{"compound": "hydroxylated m-HfO2(-111) with 2.3 terminal and 2.3 bridging OH groups per nm²", "system": "reaction O-H* + Sb(NMe2)3 → O-Sb(NMe2)2* + HNMe2 (first ligand exchange), A = 1.31 nm² per surface cell", "method": "transition-state theory on rev-vdW-DF2//r2SCAN+rVV10", "remark": "r2SCAN+rVV10 missed its lab check on barriers; the barrier may be largely the molecule's release from another site", "log10 of the rate constant in s⁻¹ from the adsorbed state at 100 °C": 9.8, "log10 of the rate constant in s⁻¹ from the adsorbed state at 200 °C": 10.4, "log10 of the rate constant in s⁻¹ from the adsorbed state at 300 °C": 10.8, "log10 of the rate constant in s⁻¹ from the adsorbed state at 400 °C": 11.1}